According to r2SCAN meta-GGA, tetragonal Sc2Cu2Ga (P4/mbm, no. 127) (+1.2% uniaxial strain along [110]) has a volume per atom of 16.9 Å3/atom. According to DFT (PBEsol), trigonal Ba3Nb2TiO9 (P-3m1, no. 164) (at 10 GPa) has a density of states within about 0.4 eV of the Fermi energy of 0.212 states/eV per atom. At the DFT (PBEsol) level, tetragonal Mn2FeIr2CoGa2 (P-4m2, no. 115) shows a theoretical VBM–CBM gap of 0.00 eV. At the HISS+SOC level, HfSnS4 (P-3m1) shows a CBM effective mass of 0.60 m0.